At the r²SCAN level, Ca3Zn9Si2 [Immm] shows a D(E_F) of 0.37 per eV per atom. According to r²SCAN, Ca5YS6 [C2/m] has a D(E_F) of 0.20 per eV per atom. According to r²SCAN, Ba2Ca8Mg [P4/mmm] has a D(E_F) of 0.92 per eV per atom. At the r²SCAN level, La3RhAl3Si2 [P-62m] shows a D(E_F) of 0.33 per eV per atom. According to r²SCAN, Sc4Co3Pt [Pmmm] has a D(E_F) of 0.34 per eV per atom. According to r²SCAN, Co4Zn5 [I4/mmm] has a D(E_F) of 0.42 per eV per atom. According to r²SCAN, La3Ni2Ga4 [C2/m] has a D(E_F) of 0.67 per eV per atom. According to r²SCAN, Ta2Ni3Ga [P63/mmc] has a D(E_F) of 0.97 per eV per atom. At the r²SCAN level, Cu2Ga3 [C2/c] shows a D(E_F) of 0.30 per eV per atom. According to r²SCAN, Ba3Pb2PaO9 [P-3m1] has a D(E_F) of 0.13 per eV per atom. According to r²SCAN, NbMnSi [Pnma] has a D(E_F) of 0.30 per eV per atom. At the r²SCAN level, AuZn2 [Pnma] shows a D(E_F) of 0.25 per eV per atom. According to r²SCAN, CaPtZn2Si [Imm2] has a D(E_F) of 0.42 per eV per atom. According to r2SCAN+rVV10, Ba2Pd2GaAl [Ibam] has a D(E_F) of 0.64 per eV per atom. At the r²SCAN level, La2Cu3ZnGa4 [P-4m2] shows a D(E_F) of 0.49 per eV per atom. According to r²SCAN, ScHfRh [P4/nmm] has a D(E_F) of 0.60 per eV per atom. According to r²SCAN, SrCu2GaSe4 [I-42m] has a D(E_F) of 0.46 per eV per atom. At the r²SCAN level, Ta5Ga [Cmmm] shows a D(E_F) of 0.92 per eV per atom. At the r²SCAN level, Hf6Co5Ru [Immm] shows a D(E_F) of 0.43 per eV per atom. According to r²SCAN, MgCrRh4In2 [P4/mmm] has a D(E_F) of 0.63 per eV per atom. At the r²SCAN level, Sr2MgZn [P4/mmm] shows a D(E_F) of 0.77 per eV per atom. At the r²SCAN level, ScTiIn2 [P4/mmm] shows a D(E_F) of 0.25 per eV per atom. According to r²SCAN, NaNi4S2 [Cmmm] has a D(E_F) of 0.45 per eV per atom. At the r²SCAN level, UZrS3 [Pnma] shows a D(E_F) of 0.38 per eV per atom. According to r²SCAN, Hf4CuC3 [P63/mmc] has a D(E_F) of 0.39 per eV per atom. At the r²SCAN level, Pd5AlSi [P4/mmm] shows a D(E_F) of 0.25 per eV per atom. According to r²SCAN, ScRhCuIn [F-43m] has a D(E_F) of 0.53 per eV per atom. According to r²SCAN, CeLu3Ru3 [R3m] has a D(E_F) of 0.45 per eV per atom. According to r2SCAN+rVV10, FeVTe2 [Pmna] has a D(E_F) of 0.12 per eV per atom. At the r²SCAN level, LaYGe3 [Cmcm] shows a D(E_F) of 0.60 per eV per atom. According to r²SCAN, Ta6Mo5Sb [Immm] has a D(E_F) of 0.46 per eV per atom. At the r²SCAN level, Zr2CoPdCu [P21/m] shows a D(E_F) of 0.71 per eV per atom.